Computed values

crystal  space group  system  method  lowest ω_opt(Γ) (< 0 if imaginary) [cm-1]  one-third of the trace of the high-frequency dielectric tensor  orientationally averaged refractive index in the long-wavelength limit
BeCdGeS3O  P1  -1% isotropic strain within the (010) plane  PBEsol  81.08  6.007  2.451